Simulation summary

When rhombohedral Bi2Te2S (0001) covered by tetragonal zirconia (101) is calculated with r2SCAN+rVV10 with HSE06 band edges (remark: this method missed its lab check), the conduction offset (film less substrate) is 2.92 eV.
When Ga_i in luzonite-type In0.25Ga0.75N (assuming phase equilibrium with the bulk decomposition products) is calculated with r2SCAN with HSE06 band edges (remark: further charges may be stable), the formation energy with Fermi level at valence band top (charge +3) is 0.10 eV.
When Ba2LaAg5S6 (No. 12) is calculated with GW (G0W0@r2SCAN), the calculated band gap is 2.7 eV.
We ran HSE on Fe_Sc in scheelite-type ScVO4 (No. 88) (remark: further charges may be stable) and found that its transition level above valence band (+3/0) is 0.51 eV and its transition level below conduction band (+3/0) is 3.46 eV.
When Nb on W's site in CuInW2O8 (C2/c) is calculated with r2SCAN with HSE06 band edges, the transition level above valence band (0/-1) is 0.09 eV and the transition level below conduction band (0/-1) is 1.59 eV.
When ScAu2Ge (No. 63) is calculated with r²SCAN, the field gradient Vzz (Au) is 9.62 ×10²¹ V/m² and the field gradient's asymmetry (Au) is 0.75.
When LiMn(SO4)(OH) (No. 14) is calculated with r2SCAN with spin–orbit coupling, the orbital moments (spins along b, Mn) is 0.002 μB and the orbital moments (spins along [1 0 0.69], Mn) is 0.002 μB.
We ran r²SCAN on Ba2PdGa3 (Fmmm) and found that its daylight through a 10 nm film is 43 %.
We ran r²SCAN on AgCoMnCl6 (No. 163) and found that its Curie Weiss temperature is 99 K.
We ran r2SCAN with HSE06 band edges on Nb on Mg's site in LaMg2NbN4 (Pmn21) and found that its transition level above valence band (0/-1) is 3.27 eV and its transition level below conduction band (0/-1) is 0.23 eV.
When Ba2YFeO5 (No. 36) is calculated with r²SCAN, the slowest magnon speed is 0.25 km/s.
When Ni2Pd6Au (No. 12) is calculated with r²SCAN, the mean Bader charge (Ni) is 0.38 e, the mean Bader charge (Pd) is -0.09 e and the mean Bader charge (Au) is -0.19 e.
When tetragonal calcium hydride iodide (001) covered by cubic cesium lead chloride (100) is calculated with r2SCAN+rVV10 with HSE06 band edges (remark: this method missed its lab check), the conduction offset (film less substrate) is -0.95 eV.
We ran r²SCAN on Cu2AuGe4 (No. 12) and found that its field gradient Vzz (Au) is -13.7 ×10²¹ V/m², its field gradient's asymmetry (Au) is 0.06, its quadrupole coupling size (Au) is 182 MHz and its highest NQR line (Au) is 90.9 MHz.
We ran r²SCAN on V_Si^0 in Cu5Si2S7 (No. 9) (4a position, fractional coordinates 0.14, 0.17, 0.71, silicon-rich environment) (remark: ends as Cu on Si's site beside a vacancy of Cu) and found that its change of net moment is 0.0 μB.
When cubic Sc4C3 (100) on cubic Bi12GeO20 (100) is calculated with r2SCAN+rVV10, the interface dipole is 0.34 eV.